Relaxed structures from a DFT study of these cases:
- an O vacancy with added NH near the interface of amorphous HfO2 on amorphous Al2O3
- an O vacancy near the interface of amorphous HfO2 on amorphous Al2O3

They can include metastable forms and reference structures, such as a clean host or a free molecule. Learned potentials proposed many of the starting structures, and made any amorphous part.

A periodic cell (Al52HHf40NO157, charge -1, net moment 1 μB), relaxed in r2SCAN:
251
Lattice="11 0 0 0 11 0 0 0 23.3476" pbc="T T T"
Al 7.78 5.752 0
Al 3.309 7.175 0.024
O 0.76 4.531 0.153
Hf 0.048 6.569 0.26
Hf 1.194 9.517 0.341
O 2.422 0.183 0.528
Hf 4.703 2.317 0.453
O 9.678 3.09 0.513
O 3.761 5.466 0.529
O 7.107 7.269 0.645
Hf 8.174 1.854 0.819
Hf 4.509 10.004 0.977
Hf 8.052 8.963 1.095
O 1.74 7.621 1.174
O 10.027 8.229 1.159
O 4.421 7.84 1.332
O 8.592 10.99 1.467
O 7.481 4.982 1.597
O 0.999 1.956 1.684
O 6.301 9.843 1.823
Hf 5.357 5.838 1.862
O 4.402 1.16 2.014
O 5.064 3.772 1.967
O 10.188 5.646 2.017
Hf 0.074 3.784 2.158
O 0.855 9.884 2.341
O 7.047 1.768 2.606
O 3.414 9.94 2.649
Hf 2.353 0.741 2.765
O 1.639 4.434 3.057
Hf 2.882 8.003 3.089
Hf 10.64 8.373 3.154
O 8.425 9.048 3.179
Hf 8.429 5.265 3.344
O 3.89 6.284 3.32
Hf 7.358 10.904 3.405
O 9.539 3.475 3.521
O 6.589 6.464 3.5
Hf 5.291 2.633 3.672
O 1.15 7.216 3.711
O 3.479 1.842 4.14
O 9.405 6.968 4.174
O 7.087 3.964 4.342
O 1.266 0.851 4.445
O 8.968 0.561 4.471
O 4.516 4.236 4.618
Hf 2.614 5.146 4.625
Hf 7.45 7.932 4.746
O 6.365 9.745 4.769
Hf 8.385 2.505 5.048
O 3.21 8.521 4.971
O 10.749 9.169 4.987
O 6.462 1.533 5.119
Hf 10.766 0.118 5.484
O 1.912 3.492 5.558
Hf 5.711 5.546 5.671
O 7.739 6.038 5.757
O 5.752 7.577 5.886
O 4.197 0.243 6.025
Hf 2.649 1.611 6.128
O 10.043 5.066 6.087
O 1.321 6.031 6.05
Hf 10.521 7.159 6.072
Hf 4.612 9.261 6.087
O 10.28 2.086 6.167
O 8.577 8.578 6.238
O 3.809 5.863 6.481
O 1.404 0.009 6.826
O 8.081 3.16 6.905
O 4.346 2.813 6.984
Hf 0.632 4.111 6.992
Hf 5.623 1.216 7.218
O 0.911 8.184 7.302
O 9.881 10.622 7.404
O 7.703 0.817 7.495
O 6.274 4.988 7.542
Hf 8.428 5.093 7.481
Hf 7.9 9.825 7.575
Hf 2.542 6.939 7.692
O 5.863 10.109 7.713
O 1.602 2.433 7.818
O 9.612 6.891 7.851
O 3.682 8.687 7.896
Hf 9.404 1.782 8.071
Hf 0.629 9.902 8.345
O 10.066 3.795 8.379
O 1.54 5.26 8.397
O 3.778 0.737 8.523
Hf 4.864 4.017 8.64
O 5.904 2.305 8.977
O 0.003 0.807 9.339
O 4.088 5.885 9.307
O 8.345 9.208 9.353
O 8.382 5.464 9.525
Hf 4.266 9.99 9.511
Hf 2.166 1.594 9.588
O 2.08 10.295 9.735
O 3.207 3.434 9.786
O 2.139 7.262 9.907
Hf 9.39 7.309 9.867
O 10.936 8.69 9.906
O 8.861 2.161 9.962
O 5.752 8.474 10.034
Hf 2.172 5.2 10.312
O 5.872 0.004 10.455
Hf 9.605 4.015 10.492
O 0.76 3.772 10.573
O 5.665 4.058 10.718
Hf 4.552 7.112 10.873
Hf 5.464 1.982 10.982
O 10.523 6.056 11.004
O 3.631 1.148 11.094
Hf 7.232 9.625 11.079
O 3.586 8.901 11.239
Hf 10.223 0.775 11.269
Hf 1.484 8.826 11.33
O 8.323 7.846 11.482
O 1.269 1.429 11.578
O 8.359 0.148 11.782
O 3.192 5.947 12.004
O 10.116 2.628 12.085
N 8.334 4.491 12.116
Al 6.476 4.711 12.112
O 6.111 6.471 12.074
O 0.018 10.078 12.129
Al 0.823 3.127 12.241
O 6.762 2.068 12.519
Al 2.781 1.161 12.685
H 4.641 2.797 12.771
Al 10.713 6.246 12.773
O 1.104 7.414 12.837
Al 7.463 7.335 12.993
O 6.801 9.09 13.015
O 0.602 4.737 13.111
Al 8.203 1.32 13.33
O 2.135 10.478 13.284
O 2.174 2.841 13.38
O 4.349 0.542 13.523
O 9.054 6.402 13.595
Al 2.734 6.61 13.628
O 9.868 0.712 13.727
Al 5.587 1.74 13.937
O 6.549 4.493 13.913
Al 0.368 10.658 13.91
Al 8.357 4.52 14.05
O 3.555 8.192 13.998
Al 3.631 10.027 14.251
O 8.677 2.792 14.35
O 6.971 0.563 14.466
O 4.351 5.837 14.479
Al 6.804 9.818 14.643
Al 1.514 4.084 14.675
O 6.738 7.238 14.744
O 0.868 1.177 14.978
Al 10.25 2.099 14.972
Al 4.903 7.503 15.009
Al 5.315 4.547 15.146
O 1.934 5.842 15.07
O 10.823 9.611 15.233
O 5.193 9.476 15.33
O 5.203 2.729 15.43
O 10.857 3.8 15.398
O 8.191 9.205 15.585
O 8.438 5.178 15.82
O 3.183 10.902 15.76
Al 8.192 7.321 15.865
Al 2.238 1.381 16.035
O 2.438 3.23 15.988
O 9.959 7.075 16.234
O 9.665 1.193 16.368
Al 9.311 10.402 16.363
Al 10.262 5.188 16.459
Al 0.048 8.437 16.523
O 4.258 7.299 16.667
Al 2.324 6.275 16.804
O 5.835 4.894 16.875
Al 4.353 10.305 17.01
Al 5.527 2.329 17.176
O 1.624 7.926 17.159
Al 7.607 4.67 17.327
O 7.253 2.851 17.38
O 0.757 5.519 17.36
O 5.383 0.655 17.543
O 7.337 7.181 17.463
Al 8.519 1.651 17.581
O 8.001 10.98 17.609
O 2.535 1.571 17.747
O 10.326 9.674 17.651
Al 2.561 3.406 17.781
Al 5.583 7.594 17.789
O 3.204 5.173 17.925
O 9.63 4.404 17.978
O 5.459 9.29 18.036
O 2.931 10.089 18.178
O 4.437 3.154 18.422
Al 4.919 4.964 18.463
Al 6.747 10.344 18.643
Al 2.11 8.672 18.687
O 1.192 3.538 18.955
Al 0.188 5.032 19.023
O 9.138 2.068 19.149
O 7.619 5.152 19.06
Al 2.694 0.52 19.242
O 5.315 6.577 19.171
Al 10.686 10.384 19.238
Al 7.981 7.04 19.251
O 0.857 0.648 19.532
O 9.689 6.979 19.531
O 7.575 8.932 19.472
Al 8.826 3.87 19.592
O 0.691 9.012 19.696
O 3.062 7.93 19.939
O 1.098 6.272 19.972
O 6.697 0.461 20.12
Al 1.005 2.306 20.206
O 2.757 1.992 20.304
O 5.359 4.449 20.285
Al 3.98 3.22 20.398
O 9.456 10.796 20.408
Al 8.265 1.297 20.54
Al 10.994 7.584 20.471
O 3.79 10.654 20.526
O 10.279 4.25 20.556
Al 2.684 6.325 20.776
O 7.845 3.071 20.87
Al 5.73 6.118 20.981
O 7.25 7.034 20.987
O 2.979 4.547 21.121
Al 3.984 8.901 21.143
Al 7.238 8.778 21.186
Al 5.28 0.333 21.273
O 5.069 2.269 21.442
O 5.652 9.404 21.579
Al 6.391 3.516 21.654
O 4.324 6.986 21.716
O 0.489 2.429 21.915
O 0.075 8.116 22.186
Al 9.537 10.646 22.154
O 8.478 1.037 22.318
Al 10.381 3.89 22.358
O 6.408 5.131 22.41
O 1.942 6.369 22.428
O 8.375 9.33 22.441
O 9.443 5.563 22.73
O 3.114 8.983 22.779
Al 2.51 4.586 22.901
O 0.077 10.976 22.899
O 5.173 0.422 23.051
O 2.834 2.824 23.24
Al 1.356 1.574 23.291
O 6.631 2.756 23.309

A periodic cell (Al52HHf40NO157, charge +2), relaxed in r2SCAN:
251
Lattice="11 0 0 0 11 0 0 0 23.3476" pbc="T T T"
Al 3.338 7.133 0.043
O 0.781 4.494 0.159
Hf 0.095 6.535 0.222
Hf 1.205 9.461 0.385
Hf 4.716 2.29 0.464
O 9.701 3.08 0.541
O 2.443 0.134 0.572
O 3.787 5.421 0.557
O 7.162 7.262 0.633
Hf 8.202 1.838 0.846
Hf 4.564 9.968 0.964
Hf 8.152 8.92 1.125
O 1.769 7.557 1.227
O 10.14 8.22 1.172
O 4.465 7.781 1.347
O 8.612 10.962 1.494
O 7.545 4.975 1.576
O 0.993 1.894 1.689
Hf 5.429 5.78 1.815
O 6.352 9.782 1.813
O 4.473 1.125 2.028
O 5.124 3.733 1.98
Hf 0.13 3.739 2.129
O 10.305 5.701 2.076
O 0.962 9.748 2.424
Hf 2.355 0.64 2.739
O 7.15 1.758 2.709
O 3.524 9.898 2.67
O 1.747 4.331 2.988
Hf 3.029 7.955 3.084
Hf 10.832 8.059 3.147
O 8.474 8.973 3.19
Hf 8.484 5.233 3.323
O 4.076 6.256 3.415
Hf 7.384 10.83 3.36
O 9.584 3.455 3.509
O 6.689 6.456 3.495
Hf 5.278 2.565 3.68
O 1.395 6.96 3.74
O 3.454 1.744 4.109
O 9.49 6.893 4.236
O 7.111 3.961 4.327
O 1.236 0.752 4.416
O 8.967 0.451 4.478
O 4.476 4.157 4.586
Hf 2.573 5.149 4.551
Hf 7.539 7.927 4.759
O 6.453 9.73 4.826
Hf 8.412 2.423 4.965
O 3.258 8.463 4.99
O 10.857 8.96 4.971
O 6.443 1.546 5.196
Hf 5.752 5.55 5.405
Hf 10.755 10.936 5.417
O 1.864 3.476 5.518
O 7.815 6.004 5.735
O 5.809 7.542 5.851
Hf 2.575 1.508 6.002
O 4.16 0.178 6.096
O 10.292 1.947 6.097
Hf 4.666 9.225 6.076
O 10.088 5.057 6.218
O 1.336 6.013 6.156
Hf 10.414 7.101 6.219
O 8.646 8.497 6.331
O 3.907 5.724 6.537
O 4.208 2.654 6.75
O 1.404 10.865 6.795
O 8.196 3.081 6.855
Hf 0.772 4.098 7.044
Hf 5.616 1.234 7.229
O 6.244 4.833 7.256
Hf 8.321 4.991 7.406
O 9.886 10.576 7.382
O 0.799 8.07 7.474
O 7.703 0.798 7.608
Hf 7.893 9.814 7.612
Hf 2.545 6.933 7.694
O 5.872 10.095 7.723
O 1.572 2.304 7.793
O 3.714 8.638 7.881
Hf 9.48 1.707 7.991
Hf 4.488 4.186 8.021
O 9.423 6.728 8.083
O 2.191 4.938 8.312
O 10.153 3.79 8.393
Hf 0.635 9.902 8.356
O 3.941 0.805 8.672
O 5.872 2.666 8.82
O 0.006 0.732 9.364
O 8.406 9.318 9.428
O 4.547 5.681 9.499
Hf 4.296 9.985 9.477
Hf 2.127 1.531 9.602
O 3.461 3.174 9.616
O 8.067 5.277 9.695
O 2.113 10.343 9.682
O 2.418 6.983 9.776
O 8.981 2.139 9.91
Hf 9.444 7.476 9.968
O 0.066 8.612 10.025
O 5.8 8.552 10.05
H 7.287 3.572 10.256
Hf 9.758 4.049 10.352
Hf 2.701 4.968 10.412
O 5.818 0.091 10.463
O 1.009 3.84 10.549
Hf 5.153 2.128 10.658
N 7.607 4.379 10.801
Hf 4.562 7.2 10.844
O 10.322 5.98 11.02
Hf 7.186 9.742 11.113
O 3.504 1.173 11.211
O 3.543 8.962 11.201
Hf 10.135 0.928 11.282
Hf 1.471 8.98 11.523
O 1.149 1.491 11.637
O 4.75 3.929 11.583
O 8.349 7.938 11.572
O 8.243 0.328 11.781
O 10.099 2.909 12.016
O 6.089 6.527 12.046
Al 6.17 4.744 12.112
O 3.212 6.114 12.056
O 10.915 10.166 12.121
Al 0.856 3.237 12.232
O 6.426 2.185 12.515
Al 10.719 6.22 12.742
Al 2.646 1.212 12.759
O 1.008 7.481 12.824
Al 7.406 7.348 12.991
O 6.748 9.142 13.018
O 0.68 4.803 13.122
Al 8.039 1.454 13.24
O 2.056 10.455 13.232
O 2.213 2.921 13.361
O 9.004 6.108 13.42
O 9.815 0.894 13.602
O 4.166 0.717 13.676
Al 2.772 6.649 13.684
O 6.665 4.661 13.821
Al 0.256 10.751 13.883
Al 5.561 1.693 14.033
O 3.497 8.257 14.043
O 8.61 2.908 14.223
Al 8.371 4.63 14.253
Al 3.544 10.071 14.293
O 6.952 0.611 14.438
O 4.413 5.947 14.485
Al 6.786 9.865 14.647
Al 1.508 4.12 14.697
O 6.784 7.306 14.766
O 0.821 1.243 14.913
Al 10.181 2.182 14.914
Al 5.425 4.695 15.124
O 1.964 5.865 15.098
Al 4.898 7.619 15.055
O 10.739 9.705 15.208
O 5.235 2.905 15.319
O 5.162 9.554 15.303
O 10.78 3.885 15.353
O 8.147 9.29 15.63
O 3.007 10.812 15.804
O 8.408 5.256 15.915
O 2.369 3.219 16.002
Al 8.155 7.457 15.981
Al 2.162 1.363 16.065
O 9.938 7.154 16.175
O 9.555 1.269 16.291
Al 9.291 10.47 16.382
Al 10.232 5.246 16.499
Al 0.047 8.518 16.494
O 4.317 7.411 16.716
Al 2.26 6.301 16.835
O 5.855 4.946 16.892
Al 4.337 10.353 17.011
Al 5.489 2.456 17.098
O 1.614 7.975 17.143
O 5.27 0.793 17.243
O 7.229 2.894 17.366
Al 7.613 4.688 17.413
O 0.707 5.574 17.386
Al 8.476 1.689 17.597
O 7.346 7.246 17.554
O 10.341 9.743 17.638
O 8.013 0.004 17.667
O 2.483 1.571 17.765
Al 2.548 3.408 17.794
O 3.184 5.218 17.906
Al 5.596 7.688 17.878
O 9.597 4.411 17.988
O 5.536 9.411 18.066
O 2.978 10.096 18.227
O 4.409 3.206 18.396
Al 4.89 5.019 18.462
Al 2.127 8.684 18.696
Al 6.904 10.259 18.772
O 1.183 3.57 18.96
Al 0.171 5.065 19.063
O 7.627 5.161 19.13
O 9.117 2.085 19.157
O 5.322 6.608 19.213
Al 2.696 0.528 19.271
Al 8.014 7.003 19.334
Al 10.703 10.406 19.251
O 9.736 6.906 19.539
O 0.867 0.658 19.57
Al 8.84 3.867 19.634
O 7.65 8.87 19.589
O 0.685 9.012 19.676
O 1.131 6.274 19.99
O 3.067 7.938 19.962
O 6.719 0.454 20.138
Al 1.021 2.33 20.213
O 2.775 2.013 20.297
O 5.382 4.444 20.281
Al 4.007 3.225 20.398
O 9.466 10.806 20.415
Al 0.026 7.584 20.469
Al 8.288 1.303 20.574
O 10.302 4.238 20.574
O 3.791 10.658 20.575
Al 2.707 6.32 20.798
O 7.88 3.076 20.929
Al 5.729 6.092 21.012
O 3.006 4.539 21.136
O 7.281 6.975 21.075
Al 3.983 8.903 21.172
Al 5.293 0.33 21.284
Al 7.254 8.718 21.3
O 5.087 2.261 21.449
O 5.666 9.379 21.61
Al 6.404 3.496 21.687
O 4.331 6.968 21.741
O 0.496 2.401 21.926
O 0.119 8.097 22.184
Al 9.577 10.64 22.161
O 8.515 1.024 22.348
Al 10.398 3.853 22.367
O 6.372 5.102 22.469
O 1.967 6.337 22.455
O 8.441 9.308 22.472
O 9.477 5.535 22.743
O 3.127 8.944 22.822
Al 2.537 4.542 22.913
O 0.115 10.945 22.927
O 5.196 0.407 23.059
Al 1.362 1.518 23.291
O 6.654 2.716 23.339
O 2.84 2.778 23.253
Al 7.805 5.751 23.307

A periodic cell (Al52HHf40NO157, charge +4), relaxed in r2SCAN:
251
Lattice="11 0 0 0 11 0 0 0 23.3476" pbc="T T T"
Al 3.323 7.145 0.029
O 0.76 4.482 0.141
Hf 0.075 6.521 0.235
Hf 1.213 9.46 0.306
Hf 4.695 2.249 0.434
O 9.674 3.079 0.511
O 3.775 5.435 0.546
O 2.455 0.126 0.574
O 7.108 7.218 0.644
Hf 8.177 1.833 0.787
Hf 8.078 8.904 1.044
Hf 4.515 9.983 1.021
O 10.074 8.208 1.127
O 1.784 7.59 1.201
O 4.415 7.817 1.361
O 8.598 10.966 1.46
O 7.513 4.949 1.57
O 0.964 1.878 1.662
Hf 5.422 5.782 1.778
O 6.337 9.785 1.778
O 5.09 3.721 1.942
O 4.437 1.095 2.026
O 10.219 5.615 2.017
Hf 0.055 3.703 2.094
O 0.928 9.846 2.339
Hf 2.332 0.665 2.737
O 7.112 1.768 2.657
O 3.503 9.887 2.829
O 1.724 4.337 2.868
Hf 2.943 7.949 3.076
Hf 10.717 8.309 3.09
O 8.486 9.019 3.129
Hf 8.487 5.266 3.296
Hf 7.431 10.868 3.284
O 3.996 6.273 3.369
O 9.562 3.473 3.536
O 6.631 6.455 3.462
Hf 5.283 2.576 3.633
O 1.235 7.139 3.651
O 3.46 1.787 4.117
O 9.47 6.975 4.151
O 7.093 3.989 4.332
O 1.227 0.838 4.413
Hf 2.592 5.051 4.409
O 8.942 0.531 4.496
O 4.499 4.18 4.542
O 6.328 9.757 4.643
Hf 7.498 7.957 4.677
O 10.829 9.132 4.935
Hf 8.389 2.498 5.012
O 6.431 1.61 5.221
O 3.198 8.222 5.261
Hf 10.747 0.08 5.443
Hf 5.788 5.556 5.41
O 1.827 3.506 5.498
O 7.827 6.074 5.66
O 5.782 7.577 5.823
O 1.379 6.059 5.881
Hf 2.586 1.631 6.024
Hf 10.499 7.242 6.048
Hf 4.742 9.344 5.971
O 10.285 2.031 6.148
O 4.132 0.259 6.157
O 10.145 5.154 6.193
O 8.588 8.701 6.151
O 3.945 5.623 6.566
O 1.402 0.067 6.829
O 4.26 2.78 6.814
O 8.209 3.207 6.887
Hf 0.792 4.262 7.026
Hf 2.679 7.172 7.064
Hf 5.659 1.32 7.177
O 6.338 5.01 7.336
O 0.913 8.24 7.273
Hf 8.432 5.158 7.399
O 9.912 10.655 7.428
O 7.718 0.859 7.595
Hf 7.949 9.866 7.583
O 5.9 10.122 7.611
O 9.545 7.055 7.816
O 1.75 2.549 7.877
O 3.712 8.747 7.869
Hf 9.468 1.808 8.012
Hf 4.676 4.263 8.131
O 1.821 5.518 8.335
Hf 0.665 9.978 8.348
O 10.244 3.802 8.381
O 5.957 2.704 8.775
O 4.043 0.983 8.85
O 10.998 0.914 9.393
O 8.429 9.284 9.389
Hf 4.303 10.034 9.391
O 8.473 5.528 9.45
O 4.287 5.963 9.461
Hf 2.148 1.738 9.699
O 2.125 10.487 9.685
O 3.637 3.503 9.839
Hf 9.47 7.41 9.818
O 0.125 8.638 9.9
O 8.88 2.276 9.971
O 5.786 8.556 10.045
Hf 2.436 5.243 10.21
Hf 9.738 4.159 10.289
O 5.911 0.079 10.354
O 1.104 3.712 10.461
Hf 5.282 1.966 10.579
O 6.539 4.064 10.739
O 2.333 7.198 10.702
O 10.53 6.011 10.937
Hf 4.479 7.348 10.925
Hf 7.263 9.679 11.058
N 7.634 3.814 11.221
O 3.641 9.222 11.196
Hf 10.146 1.006 11.317
O 3.533 1.435 11.324
Hf 1.515 9.019 11.434
O 8.39 7.857 11.477
O 8.223 0.351 11.75
O 1.148 1.502 11.73
H 7.486 3.072 11.945
O 10.174 3.057 12.036
O 10.88 10.19 12.039
Al 0.936 3.315 12.211
O 3.56 5.645 12.248
O 5.995 6.613 12.155
O 6.219 2.003 12.547
Al 10.661 6.245 12.681
Al 2.611 1.207 12.835
Al 7.472 7.319 12.925
O 0.88 7.555 12.917
O 0.91 4.999 13.007
Al 5.152 5.379 13.027
O 6.881 9.108 12.969
O 2.03 10.351 13.213
Al 7.996 1.269 13.311
O 8.931 5.976 13.296
O 2.246 2.967 13.393
Al 2.334 6.569 13.492
O 9.798 0.85 13.586
O 4.074 0.625 13.753
O 6.475 4.466 13.83
Al 0.235 10.664 13.832
O 3.454 8.009 13.886
Al 5.501 1.525 14.119
O 8.525 2.814 14.162
Al 8.233 4.536 14.175
Al 3.493 9.927 14.27
O 6.904 0.458 14.484
O 4.572 5.705 14.648
Al 6.761 9.685 14.638
Al 1.579 4.071 14.733
O 6.789 7.263 14.704
O 0.863 1.174 14.827
Al 10.191 2.145 14.845
Al 4.806 7.499 15.034
O 2.06 5.796 15.092
O 10.795 3.863 15.198
O 5.091 9.374 15.169
O 10.699 9.651 15.176
Al 5.509 4.425 15.39
O 5.245 2.669 15.503
O 8.12 9.212 15.667
O 8.351 5.141 15.842
O 2.995 10.676 15.823
O 2.359 3.117 16.02
Al 8.127 7.387 15.965
Al 2.149 1.257 16.061
O 9.912 7.067 16.102
O 9.602 1.247 16.255
Al 10.227 5.187 16.421
Al 9.273 10.428 16.373
Al 0.017 8.449 16.465
O 4.211 7.264 16.685
Al 2.323 6.253 16.836
O 5.882 4.866 17.033
O 1.578 7.905 17.136
Al 4.231 10.255 17.101
Al 5.533 2.255 17.294
O 0.716 5.495 17.312
O 7.246 2.823 17.43
O 5.347 0.575 17.492
Al 7.663 4.654 17.457
O 7.308 7.106 17.512
O 8.024 0.007 17.632
Al 8.561 1.674 17.597
O 10.327 9.68 17.608
O 2.534 1.471 17.754
Al 2.553 3.312 17.807
Al 5.544 7.531 17.835
O 9.562 4.376 17.921
O 3.19 5.099 17.912
O 5.468 9.242 17.959
O 2.893 10.024 18.27
O 4.413 3.087 18.463
Al 4.877 4.905 18.551
Al 6.752 10.301 18.621
Al 2.052 8.602 18.712
O 1.143 3.494 18.907
Al 0.185 5.02 19.007
O 9.179 2.057 19.17
O 7.643 5.127 19.175
O 5.273 6.532 19.217
Al 10.659 10.35 19.228
Al 2.644 0.471 19.309
Al 7.987 6.997 19.308
O 0.815 0.618 19.535
O 9.708 6.907 19.496
O 7.567 8.881 19.453
Al 8.835 3.833 19.652
O 0.637 8.971 19.69
O 1.116 6.246 19.945
O 3.043 7.898 19.96
O 6.682 0.432 20.093
Al 0.941 2.288 20.192
O 2.7 1.975 20.311
O 5.343 4.398 20.318
O 9.424 10.751 20.388
Al 8.261 1.25 20.534
Al 3.944 3.167 20.452
O 10.31 4.226 20.542
Al 10.985 7.535 20.467
O 3.764 10.637 20.566
Al 2.683 6.295 20.795
O 7.846 3.02 20.896
Al 5.725 6.087 21.015
O 7.253 7.013 21.028
O 2.966 4.516 21.137
Al 7.238 8.765 21.175
Al 3.973 8.877 21.151
Al 5.282 0.283 21.277
O 5.052 2.216 21.467
O 5.651 9.377 21.548
Al 6.38 3.474 21.659
O 4.321 6.958 21.741
O 0.461 2.387 21.914
Al 9.567 10.617 22.131
O 0.104 8.072 22.177
O 8.498 0.997 22.316
Al 10.397 3.854 22.341
O 6.396 5.091 22.436
O 1.945 6.33 22.45
O 8.401 9.296 22.419
O 9.47 5.536 22.709
O 3.124 8.954 22.797
Al 2.517 4.541 22.919
O 0.119 10.939 22.87
O 5.185 0.358 23.064
O 2.825 2.77 23.242
Al 1.351 1.512 23.267
O 6.622 2.71 23.314
Al 7.805 5.722 23.307
